| Compound | Space group | System | Method | Remark | Result |
|---|---|---|---|---|---|
| BiAlO3 | R3m | +2.4% (0001) biaxial strain, out-of-plane dimension fixed | DFT (r2SCAN) | doubtful | d_min(Bi–first shell) 2.239 Å; first-shell Bi bond distance (max.) 2.239 Å |
| LiBiTi2O6 | R3 | +2% biaxial strain in the (0001) plane, other dimensions held | DFT (r2SCAN) | doubtful | d_min(Bi–first shell) 2.287 Å |
| MnBiS2Cl | C2/m | - | DFT-PBEsol | - | d_min(Bi–first shell) 2.634 Å; first-shell Bi bond distance (max.) 2.940 Å |
| Mg10GeBi | C2 | - | DFT-PBE | - | d_min(Bi–first shell) 3.201 Å; first-shell Bi bond distance (max.) 3.286 Å |
| BiVSe4 | Cm | - | PBE+D3(BJ) | - | d_min(Bi–first shell) 2.881 Å; first-shell Bi bond distance (max.) 2.937 Å |
| beta-bismuth(I) iodide | - | - | r²SCAN+D3(BJ) | - | d_min(Bi–first shell) 3.029 Å; first-shell Bi bond distance (max.) 3.124 Å |
| MgBi2SnO6 | Cm | - | DFT-PBE | - | d_min(Bi–first shell) 2.141 Å; first-shell Bi bond distance (max.) 2.618 Å |
| Bi2Sb2Se3Te3 | Pm | - | PBE+D3(BJ) | - | d_min(Bi–first shell) 2.865 Å; first-shell Bi bond distance (max.) 3.153 Å |
| Ba8NBi4F | C2/m | - | DFT (LDA) | - | d_min(Bi–first shell) 3.389 Å; first-shell Bi bond distance (max.) 3.846 Å |
| Li3Al2Bi2 | C2/m | - | DFT-PBEsol | - | d_min(Bi–first shell) 2.776 Å; first-shell Bi bond distance (max.) 2.982 Å |
| Bi3SbTe6 | Pm | - | PBE+D3(BJ) | - | d_min(Bi–first shell) 3.044 Å; first-shell Bi bond distance (max.) 3.246 Å |
| LiBiV2O7 | C2 | - | DFT-PBEsol | - | d_min(Bi–first shell) 2.214 Å; first-shell Bi bond distance (max.) 2.468 Å |